crystal; space group; system; functional; remark; result
Al17 N3 O21; No. 1; C replacing O (C_O), site 1a: 0.15 0.9 0.17; r2SCAN with HSE06 band edges; further charges may be stable; unpaired-spin count for q = +2 0.00
Co1 Sc1 Sn1; No. 63; -; r2SCAN + SOC; -; "magnetocrystalline anisotropy K 0.13 MJ/m³; MAE 0.044 meV per magnetic atom"
La2 Nb1 Pt3 Si4; No. 115; -; r²SCAN; -; universal anisotropy factor AU 0.06
black P; No. 64; Cu interstitial defect (Cu_i), growth conditions most conducive to defect formation; r2SCAN+rVV10 with HSE06 band edges; further charges may be stable; energy of defect formation with the Fermi level at the gap centre 1.29 eV
garnet-type Ca3Sc2Ge3O12; -; for T = 300 K; r²SCAN; -; "lattice thermal conductivity κL 5.4 W/(m·K); lattice thermal conductivity κ_pure of isotopically pure material 5.5 W/(m·K); lattice thermal conductivity including grain-boundary scattering (100 nm grains) 3.7 W/(m·K); phonon thermal diffusivity Dph 2.1 mm²/s; ρc_v 2.54 MJ/(m³ K); heat-capacity-weighted mean anharmonic linewidth relative to frequency (%) 1.4"
Mn(CO3)(O2); P1; -; HSE06; -; theoretical minimum direct band gap 2.33 eV
Pt1 Ti3; No. 223; Ti 2p level, reference: titanium, in space group 194; r²SCAN; -; "shift in binding energy -0.12 eV; final-state contribution to the core-level shift 0.17 eV"
Cu1 La2 Mn1 Se5; No. 36; neutral vacant Cu site (Va_Cu), copper-rich environment; r²SCAN; ends as Mn on Cu's site beside a vacancy of Mn; formation energy E_f 0.8 eV